Calculated properties

MS1 gives YInSc₂N₄ in R3̄m a V/N of 12.6 A^3/atom.